{"compound": "CuLu₃GeS₇", "space_group": "P6₃", "system": "at p = 5 GPa", "method": "PBEsol", "V/N [A^3/atom]": 17.8}
{"compound": "Pb₃Au₂", "space_group": "P6₃/mmc", "method": "LDA", "mean density of states in a window of roughly ±0.2 eV centred on EF [states/eV per atom]": 0.495}
{"compound": "CuInTe2", "space_group": "I-42d", "method": "SCAN", "ΔEf [eV per atom]": -0.32, "observed": "formation enthalpy -107.1 kJ/mol"}
{"compound": "C₃₁H₁₆Br₂N₉", "space_group": "P1̄", "system": "at p = 3 GPa", "method": "r2SCAN+D3(BJ)", "lowest zone-center optical phonon frequency (negative if imaginary) [1/cm]": 19.02}